Simulation summary

- LiMgSn [F-43m]: r2SCAN average volume per atom 25 Å³ per atom
- Cs2SiP2 [Ibam]: r2SCAN+rVV10 (remark: without LO-TO splitting) highest phonon wavenumber at q = 0 (without LO–TO splitting) 476 cm^-1
- La2SiCl2 [C2/m]: r2SCAN+rVV10 average volume per atom 29 Å³ per atom
- Sr2CoScPO3 [P4/nmm]: r2SCAN average volume per atom 15 Å³ per atom